First-principles data

Calculations on a (100) film of TiCo4Ge6 (about 9 Å thick (on the ordered crystal's own axes), with Pd for the outermost Co) with DFT-PBEsol yield a work function of 4.6 eV.
Calculations on a thin (11-20)-oriented layer of HfMgAs2 (slab thickness of about 8 Å, indexed in the ordered cell, As atoms nearest the surface replaced with Sb) with DFT-r2SCAN yield a work function of 4.5 eV.
With MVS, we obtain for the (11-20) facet of rhombohedral HfYN2 (R-3m) (8.2 Å thin film) a work function of 2.7 eV.
Calculations on Bi substituting for Te in a sheet of Si2Te (1 in 8) with DFT-PBEsol (remark: doubtful: the k-mesh, or the interpolation on it, may be too coarse) yield a work function of 4.1 eV.